| Compound | System | Theory | Remark | Result |
|---|---|---|---|---|
| amorphous 1:4:1 indium-gallium-zinc oxide | O atom (neighbours Ga at 1.80 Å (which has 4 O), Ga at 1.94 Å (4 O), Zn at 1.97 Å (5 O)), defect-free, melt-quenched sample 2, broadened by 1 eV, energy scale aligned to the experimental peak of ZnO | r2SCAN with a full core hole | such values missed their lab check; a learned potential made the glass | oxygen K-edge photoabsorption onset (defined by σ reaching 0.25 Mb) 532.40 eV; O K-edge absorption centroid position in the 528–548 eV window 539.04 eV; X-ray absorption peak energy Ep (O K edge, 1st of 4 peaks) 534.4 eV; E_peak (O K-edge XAS, 2nd of 4 peaks) 536.7 eV; E_peak (O K-edge absorption, peak 3 of 4) 539.3 eV; position of the 4th of 4 absorption peaks at the O K edge 546.7 eV |
| amorphous indium-gallium oxide (1:5 In:Ga) | O atom (of a hydroxyl; neighbours Ga at 1.89 Å (which has 4 O), Ga at 2.03 Å (6 O); H at 0.974 Å; 0.97 Å from the defect) at interstitial H (charge +1; as a hydroxyl; nearest metals Ga at 2.3 Å, Ga at 2.5 Å, Ga at 2.5 Å, Ga at 2.7 Å and Ga at 3.2 Å), broadening of 1 eV, energy axis shifted so the ZnO peak matches experiment | LAK with a full core hole on r2SCAN geometries | such values missed their lab check; a learned potential made the glass | oxygen K-edge photoabsorption onset (defined by σ reaching 0.25 Mb) 534.14 eV; O K-edge absorption centroid position in the 528–548 eV window 539.58 eV; X-ray absorption peak energy Ep (O K edge, 1st of 3 peaks) 536.0 eV; E_peak (O K-edge XAS, 2nd of 3 peaks) 540.6 eV; E_peak (O K-edge absorption, peak 3 of 3) 543.7 eV |
| amorphous indium-zinc oxide (1:5 In:Zn) | O atom (neighbours Zn at 1.92 Å (which has 4 O), Zn at 1.98 Å (4 O), Zn at 2.01 Å (4 O), In at 2.25 Å (5 O)), defect-free, melt-quenched sample 1, broadened by 1 eV, energy scale aligned to the experimental peak of ZnO | r2SCAN with half a core hole | such values missed their lab check; a learned potential made the glass | oxygen K-edge photoabsorption onset (defined by σ reaching 0.25 Mb) 531.65 eV; O K-edge absorption centroid position in the 528–548 eV window 538.60 eV; X-ray absorption peak energy Ep (O K edge, 1st of 3 peaks) 533.5 eV; E_peak (O K-edge XAS, 2nd of 3 peaks) 537.0 eV; E_peak (O K-edge absorption, peak 3 of 3) 547.1 eV |
| amorphous 1:3:2 indium-gallium-zinc oxide | O atom (neighbours Ga at 1.82 Å (which has 4 O), Zn at 1.94 Å (4 O), In at 2.08 Å (5 O)), defect-free, melt-quenched sample 5, broadened by 1 eV, energy scale aligned to the experimental peak of ZnO | r2SCAN with a full core hole | such values missed their lab check; a learned potential made the glass | oxygen K-edge photoabsorption onset (defined by σ reaching 0.25 Mb) 532.10 eV; O K-edge absorption centroid position in the 528–548 eV window 538.48 eV; energy of the absorption maximum in the single-peaked O K-edge spectrum 535.3 eV |
| amorphous In-Ga-Zn oxide (In:Ga:Zn = 1:2:1) | O atom (neighbours Ga at 1.94 Å (which has 5 O), Zn at 2.09 Å (4 O), In at 2.23 Å (6 O), In at 2.38 Å (6 O)), defect-free, quenched sample 7, 1 eV broadening, energy scale calibrated to ZnO's measured peak | r2SCAN with a full core hole | such values missed their lab check; a learned potential made the glass | oxygen K-edge photoabsorption onset (defined by σ reaching 0.25 Mb) 531.73 eV; O K-edge absorption centroid position in the 528–548 eV window 538.52 eV; X-ray absorption peak energy Ep (O K edge, 1st of 3 peaks) 533.6 eV; E_peak (O K-edge XAS, 2nd of 3 peaks) 537.9 eV; E_peak (O K-edge absorption, peak 3 of 3) 540.2 eV |
| amorphous 3:2:1 indium-gallium-zinc oxide | O atom (neighbours In at 2.06 Å (which has 5 O), In at 2.07 Å (5 O), In at 2.08 Å (6 O); 2.41 Å from the defect) at an O vacancy (charge +2; the missing O was bonded to 4 In; nearest metals In at 2.4 Å, In at 2.4 Å, In at 2.6 Å, In at 2.7 Å and Ga at 3.3 Å), broadening of 1 eV, energy axis shifted so the ZnO peak matches experiment | r2SCAN with half a core hole | such values missed their lab check; a learned potential made the glass; includes a lasting rearrangement of the glass | oxygen K-edge photoabsorption onset (defined by σ reaching 0.25 Mb) 531.33 eV; O K-edge absorption centroid position in the 528–548 eV window 538.31 eV; X-ray absorption peak energy Ep (O K edge, 1st of 3 peaks) 533.4 eV; E_peak (O K-edge XAS, 2nd of 3 peaks) 537.0 eV; E_peak (O K-edge absorption, peak 3 of 3) 538.8 eV |
| amorphous gallium-zinc oxide (1:5 Ga:Zn) | O atom (neighbours Ga at 1.89 Å (which has 4 O), Zn at 1.97 Å (3 O), Zn at 2.06 Å (4 O), Zn at 2.28 Å (5 O); 2.22 Å from the defect) at an O vacancy (charge +2; the missing O was bonded to 4 Zn; nearest metals Zn at 2.1 Å, Zn at 2.4 Å, Zn at 2.6 Å, Zn at 3.0 Å and Ga at 3.2 Å), broadening of 1 eV, energy axis shifted so the ZnO peak matches experiment | r2SCAN with a full core hole | such values missed their lab check; a learned potential made the glass; includes a lasting rearrangement of the glass | oxygen K-edge photoabsorption onset (defined by σ reaching 0.25 Mb) 532.30 eV; O K-edge absorption centroid position in the 528–548 eV window 538.38 eV; X-ray absorption peak energy Ep (O K edge, 1st of 4 peaks) 533.7 eV; E_peak (O K-edge XAS, 2nd of 4 peaks) 537.8 eV; E_peak (O K-edge absorption, peak 3 of 4) 541.4 eV; position of the 4th of 4 absorption peaks at the O K edge 545.3 eV |
| amorphous indium-gallium oxide (2:1 In:Ga) | O atom (neighbours Ga at 1.91 Å (which has 4 O), In at 2.11 Å (5 O), In at 2.17 Å (6 O), Ga at 2.19 Å (5 O)), defect-free, melt-quenched sample 1, broadened by 1 eV, energy scale aligned to the experimental peak of ZnO | LAK with a full core hole on r2SCAN geometries | such values missed their lab check; a learned potential made the glass | oxygen K-edge photoabsorption onset (defined by σ reaching 0.25 Mb) 532.02 eV; O K-edge absorption centroid position in the 528–548 eV window 538.73 eV; X-ray absorption peak energy Ep (O K edge, 1st of 3 peaks) 533.8 eV; E_peak (O K-edge XAS, 2nd of 3 peaks) 538.9 eV; E_peak (O K-edge absorption, peak 3 of 3) 545.0 eV |
| amorphous gallium-zinc oxide (5:1 Ga:Zn) | O atom (neighbours Ga at 1.82 Å (which has 4 O), Ga at 1.87 Å (4 O), Zn at 2.26 Å (5 O)), quench 4, defect-free, rearranged to lower energy, 1 eV broadening, energies calibrated to expt. ZnO peak | r2SCAN with half a core hole | such values missed their lab check; a learned potential made the glass | oxygen K-edge photoabsorption onset (defined by σ reaching 0.25 Mb) 532.37 eV; O K-edge absorption centroid position in the 528–548 eV window 538.80 eV; X-ray absorption peak energy Ep (O K edge, 1st of 3 peaks) 535.0 eV; E_peak (O K-edge XAS, 2nd of 3 peaks) 537.4 eV; E_peak (O K-edge absorption, peak 3 of 3) 545.9 eV |
| amorphous gallium-zinc oxide (2:1 Ga:Zn) | O atom (of a hydroxyl; neighbours Ga at 1.92 Å (which has 4 O), Ga at 1.94 Å (5 O); H at 0.990 Å; 0.99 Å from the defect) at interstitial H (charge +1; as a hydroxyl; nearest metals Ga at 2.4 Å, Ga at 2.4 Å, Ga at 2.6 Å, Ga at 2.9 Å and Ga at 2.9 Å), broadening of 1 eV, energy axis shifted so the ZnO peak matches experiment | r2SCAN with half a core hole | such values missed their lab check; a learned potential made the glass; includes a lasting rearrangement of the glass | oxygen K-edge photoabsorption onset (defined by σ reaching 0.25 Mb) 534.36 eV; O K-edge absorption centroid position in the 528–548 eV window 540.42 eV; energy of the absorption maximum in the single-peaked O K-edge spectrum 540.7 eV |
| amorphous indium-zinc oxide (2:1 In:Zn) | O atom (neighbours Zn at 1.88 Å (which has 4 O), In at 2.09 Å (5 O), In at 2.13 Å (6 O); 3.49 Å from the defect) at an O vacancy (charge +2; the missing O was bonded to 3 In; nearest metals In at 2.1 Å, In at 2.5 Å, In at 2.8 Å, Zn at 3.0 Å and Zn at 3.3 Å), broadening of 1 eV, energy axis shifted so the ZnO peak matches experiment | r2SCAN with a full core hole | such values missed their lab check; a learned potential made the glass; includes a lasting rearrangement of the glass | oxygen K-edge photoabsorption onset (defined by σ reaching 0.25 Mb) 531.26 eV; O K-edge absorption centroid position in the 528–548 eV window 538.35 eV; X-ray absorption peak energy Ep (O K edge, 1st of 4 peaks) 533.3 eV; E_peak (O K-edge XAS, 2nd of 4 peaks) 536.6 eV; E_peak (O K-edge absorption, peak 3 of 4) 540.7 eV; position of the 4th of 4 absorption peaks at the O K edge 545.5 eV |
| amorphous gallium-zinc oxide (1:1 Ga:Zn) | mean spectrum of 64 random O atoms, pristine structure, 1 eV smearing, energy scale set by matching the ZnO peak to experiment | LAK with a full core hole on r2SCAN geometries | such values missed their lab check; a learned potential made the glass | oxygen K-edge photoabsorption onset (defined by σ reaching 0.25 Mb) 532.33 eV; O K-edge absorption centroid position in the 528–548 eV window 538.66 eV; energy of the absorption maximum in the single-peaked O K-edge spectrum 534.8 eV |
| low-density amorphous structure of InGaZnO4 at 4.75 grams per cubic centimetre | O atom (of those within 4 Å) whose 1s level changes most at an O vacancy (charge +2) | r2SCAN with a full core hole | such values missed their lab check; a learned potential made the glass; some sites aren't minima in HSE06; some sites include a lasting rearrangement of the glass | mean O K-edge leading-edge position at 0.25 Mb for the 3 sites with 3 In and 1 Zn in the first coordination shell (1 eV broadening, calibrated to the experimental ZnO peak position) 530.87 eV; mean O K-edge leading-edge position at 0.25 Mb for the 6 sites with 1 In and 2 Ga in the first coordination shell (1 eV broadening, calibrated to the experimental ZnO peak position) 531.92 eV; photon energy at which the O K-edge absorption cross-section rises to 0.25 Mb (mean of the 5 sites where the absorber is bonded to 1 In, 1 Ga and 1 Zn, 1 eV broadening, calibrated on the experimental ZnO peak) 531.99 eV; E_centroid (O K-edge XAS, 528–548 eV, 1 eV broadening, calibrated to expt. ZnO peak, avg. of 36 sites) 538.47 eV; centre of gravity of the oxygen K-edge X-ray absorption from 528 to 548 eV, with 1 eV broadening and the energy scale set by the measured ZnO peak, smallest of 36 site values 538.07 eV; O K-edge absorption centroid (528–548 eV, 1 eV broadening, calibrated to the measured ZnO peak, maximum over 36 sites) 539.01 eV |
| amorphous In-Ga-Zn oxide (In:Ga:Zn = 5:1:3) | O atom (of a hydroxyl; neighbours Zn at 2.10 Å (which has 5 O), In at 2.16 Å (6 O), In at 2.23 Å (5 O); H at 0.977 Å; 0.98 Å from the defect) at interstitial H (charge +1; as a hydroxyl; nearest metals Zn at 2.4 Å, Zn at 2.5 Å, Zn at 2.5 Å, In at 2.6 Å and In at 2.7 Å), 1 eV broadening, energy scale calibrated to ZnO's measured peak | r2SCAN with a full core hole | such values missed their lab check; a learned potential made the glass; the structure isn't a minimum in HSE06; includes a lasting rearrangement of the glass | oxygen K-edge photoabsorption onset (defined by σ reaching 0.25 Mb) 533.50 eV; O K-edge absorption centroid position in the 528–548 eV window 539.50 eV; X-ray absorption peak energy Ep (O K edge, 1st of 3 peaks) 535.6 eV; E_peak (O K-edge XAS, 2nd of 3 peaks) 538.7 eV; E_peak (O K-edge absorption, peak 3 of 3) 542.7 eV |
| amorphous 1:1:4 indium-gallium-zinc oxide | O atom (of a hydroxyl; neighbours Zn at 2.03 Å (which has 4 O), Zn at 2.12 Å (5 O), In at 2.14 Å (5 O); H at 0.995 Å; 1.0 Å from the defect) at interstitial H (charge +1; as a hydroxyl; nearest metals Zn at 2.4 Å, Zn at 2.4 Å, Zn at 2.4 Å, Zn at 2.6 Å and In at 2.7 Å), broadening of 1 eV, energy axis shifted so the ZnO peak matches experiment | r2SCAN with a full core hole | such values missed their lab check; a learned potential made the glass; includes a lasting rearrangement of the glass | oxygen K-edge photoabsorption onset (defined by σ reaching 0.25 Mb) 533.24 eV; O K-edge absorption centroid position in the 528–548 eV window 539.82 eV; X-ray absorption peak energy Ep (O K edge, 1st of 3 peaks) 536.8 eV; E_peak (O K-edge XAS, 2nd of 3 peaks) 540.7 eV; E_peak (O K-edge absorption, peak 3 of 3) 545.5 eV |
| amorphous 2:1:1 indium-gallium-zinc oxide | O atom (of a hydroxyl; neighbours In at 2.10 Å (which has 5 O), In at 2.17 Å (5 O), In at 2.27 Å (6 O); H at 0.997 Å; 1.0 Å from the defect) at interstitial H (charge +1; as a hydroxyl; nearest metals In at 2.4 Å, In at 2.5 Å, Ga at 2.6 Å, In at 2.8 Å and In at 3.0 Å), broadening of 1 eV, energy axis shifted so the ZnO peak matches experiment | r2SCAN with half a core hole | such values missed their lab check; a learned potential made the glass | oxygen K-edge photoabsorption onset (defined by σ reaching 0.25 Mb) 533.65 eV; O K-edge absorption centroid position in the 528–548 eV window 540.14 eV; X-ray absorption peak energy Ep (O K edge, 1st of 2 peaks) 535.5 eV; E_peak (O K-edge XAS, 2nd of 2 peaks) 540.1 eV |
| amorphous gallium-zinc oxide (1:2 Ga:Zn) | O atom (neighbours Ga at 1.82 Å (which has 4 O), Zn at 1.92 Å (4 O), Zn at 1.94 Å (4 O)), defect-free, melt-quenched sample 3, broadened by 1 eV, energy scale aligned to the experimental peak of ZnO | r2SCAN with a full core hole | such values missed their lab check; a learned potential made the glass | oxygen K-edge photoabsorption onset (defined by σ reaching 0.25 Mb) 532.17 eV; O K-edge absorption centroid position in the 528–548 eV window 538.54 eV; X-ray absorption peak energy Ep (O K edge, 1st of 2 peaks) 537.1 eV; E_peak (O K-edge XAS, 2nd of 2 peaks) 543.5 eV |
| amorphous In-Ga oxide (In:Ga = 1:2) | O atom (neighbours Ga at 1.86 Å (which has 5 O), In at 2.01 Å (5 O), In at 2.21 Å (5 O)), defect-free, quenched sample 2, 1 eV broadening, energy scale calibrated to ZnO's measured peak | r2SCAN with a full core hole | such values missed their lab check; a learned potential made the glass | oxygen K-edge photoabsorption onset (defined by σ reaching 0.25 Mb) 531.48 eV; O K-edge absorption centroid position in the 528–548 eV window 538.35 eV; X-ray absorption peak energy Ep (O K edge, 1st of 4 peaks) 532.6 eV; E_peak (O K-edge XAS, 2nd of 4 peaks) 534.6 eV; E_peak (O K-edge absorption, peak 3 of 4) 537.8 eV; position of the 4th of 4 absorption peaks at the O K edge 540.3 eV |
| amorphous In-Ga-Zn oxide (In:Ga:Zn = 10:1:1) | O atom (neighbours In at 2.02 Å (which has 5 O), In at 2.08 Å (5 O), In at 2.12 Å (6 O)), defect-free, quenched sample 7, 1 eV broadening, energy scale calibrated to ZnO's measured peak | r2SCAN with half a core hole | such values missed their lab check; a learned potential made the glass | oxygen K-edge photoabsorption onset (defined by σ reaching 0.25 Mb) 531.23 eV; O K-edge absorption centroid position in the 528–548 eV window 538.41 eV; X-ray absorption peak energy Ep (O K edge, 1st of 3 peaks) 533.7 eV; E_peak (O K-edge XAS, 2nd of 3 peaks) 536.6 eV; E_peak (O K-edge absorption, peak 3 of 3) 538.4 eV |
| amorphous 2:3:1 indium-gallium-zinc oxide | O atom (of a hydroxyl; neighbours Ga at 2.00 Å (which has 4 O), In at 2.28 Å (5 O), Zn at 2.37 Å (5 O); H at 0.974 Å; 0.97 Å from the defect) at interstitial H (charge +1; as a hydroxyl; nearest metals Ga at 2.4 Å, Zn at 2.8 Å, In at 2.8 Å, In at 3.4 Å and In at 3.5 Å), broadening of 1 eV, energy axis shifted so the ZnO peak matches experiment | r2SCAN with a full core hole | such values missed their lab check; a learned potential made the glass | oxygen K-edge photoabsorption onset (defined by σ reaching 0.25 Mb) 533.65 eV; O K-edge absorption centroid position in the 528–548 eV window 539.09 eV; energy of the absorption maximum in the single-peaked O K-edge spectrum 535.9 eV |
| amorphous In-Ga-Zn oxide (In:Ga:Zn = 3:1:2) | O atom (neighbours Zn at 1.93 Å (which has 4 O), Zn at 2.11 Å (4 O), In at 2.18 Å (5 O), In at 2.33 Å (5 O); 2.49 Å from the defect) at an O vacancy (charge +2; the missing O was bonded to 1 In and 3 Zn; nearest metals Zn at 2.2 Å, In at 2.3 Å, Zn at 2.5 Å, Zn at 2.5 Å and Zn at 3.4 Å), 1 eV broadening, energy scale calibrated to ZnO's measured peak | r2SCAN with a full core hole | such values missed their lab check; a learned potential made the glass | oxygen K-edge photoabsorption onset (defined by σ reaching 0.25 Mb) 531.25 eV; O K-edge absorption centroid position in the 528–548 eV window 538.33 eV; X-ray absorption peak energy Ep (O K edge, 1st of 5 peaks) 532.4 eV; E_peak (O K-edge XAS, 2nd of 5 peaks) 533.8 eV; E_peak (O K-edge absorption, peak 3 of 5) 535.4 eV; position of the 4th of 5 absorption peaks at the O K edge 539.4 eV |
| amorphous indium-zinc oxide (5:1 In:Zn) | O atom (neighbours In at 2.16 Å (which has 6 O), In at 2.16 Å (6 O), In at 2.18 Å (6 O)), defect-free, melt-quenched sample 5, broadened by 1 eV, energy scale aligned to the experimental peak of ZnO | LAK with a full core hole on r2SCAN geometries | such values missed their lab check; a learned potential made the glass | oxygen K-edge photoabsorption onset (defined by σ reaching 0.25 Mb) 530.79 eV; O K-edge absorption centroid position in the 528–548 eV window 537.95 eV; X-ray absorption peak energy Ep (O K edge, 1st of 2 peaks) 532.5 eV; E_peak (O K-edge XAS, 2nd of 2 peaks) 537.2 eV |
| amorphous In-Ga oxide (In:Ga = 3:1) | O atom (of a hydroxyl; neighbours In at 2.25 Å (which has 6 O), In at 2.25 Å (6 O), In at 2.63 Å (6 O); H at 0.972 Å; 0.97 Å from the defect) at interstitial H (charge +1; as a hydroxyl; nearest metals Ga at 2.5 Å, In at 2.5 Å, In at 2.6 Å, In at 2.6 Å and In at 3.1 Å), 1 eV broadening, energy scale calibrated to ZnO's measured peak | r2SCAN with half a core hole | such values missed their lab check; a learned potential made the glass | oxygen K-edge photoabsorption onset (defined by σ reaching 0.25 Mb) 533.57 eV; O K-edge absorption centroid position in the 528–548 eV window 539.48 eV; energy of the absorption maximum in the single-peaked O K-edge spectrum 538.2 eV |
| In2O3 with an amorphous structure | O atom (neighbours In at 2.11 Å (which has 5 O), In at 2.14 Å (5 O), In at 2.33 Å (6 O), In at 2.39 Å (6 O); 2.53 Å from the defect) at an O vacancy (charge +2; the missing O was bonded to 3 In; nearest metals In at 2.3 Å, In at 2.3 Å, In at 2.6 Å, In at 3.0 Å and In at 3.5 Å), broadening of 1 eV, energy axis shifted so the ZnO peak matches experiment | r2SCAN with half a core hole | such values missed their lab check; a learned potential made the glass; includes a lasting rearrangement of the glass | oxygen K-edge photoabsorption onset (defined by σ reaching 0.25 Mb) 530.57 eV; O K-edge absorption centroid position in the 528–548 eV window 538.28 eV; X-ray absorption peak energy Ep (O K edge, 1st of 3 peaks) 534.0 eV; E_peak (O K-edge XAS, 2nd of 3 peaks) 538.9 eV; E_peak (O K-edge absorption, peak 3 of 3) 542.1 eV |